Calculated properties

When K2BiNbO6 (space group P4/mmm) (on the lattice of K2TaNbO6) is calculated with PBEsol, the mean distance to the closest neighbouring atom is 2.131 angstrom and the average distance from the Bi site to its 6 nearest neighbors is 2.018 angstrom.

When ordered GaP₀.₁₂₅As₀.₈₇₅ (space group Cm, monoclinic) (applied [001]–[010] shear of +5.4%) is calculated with PBE, the mean distance to the closest neighbouring atom is 2.445 angstrom, the shortest As–X distance (X in the first shell) is 2.456 angstrom and the maximum first-shell bond length around arsenic is 2.516 angstrom.